| Formula | Symmetry | Method | Remark | Mixing energy relative to PdSnSe$_{4}$ and PdSnTe$_{4}$ in the P21/c structure [meV atom⁻¹] |
|---|---|---|---|---|
| PdSnTeSe3 | P21 | r²SCAN | doubtful: it includes the strain energy of another functional's geometry | -8.163 |